Simulation summary

crystal	system	theory	remark	interaction energy (0.9 Å apart) [eV]
free pair of neutral silicon and titanium atoms	lowest state found, E(AB) − E(A) − E(B)	scalar-relativistic CCSD(T)	not checked against measurements; less sure, as one determinant describes the pair poorly	113.6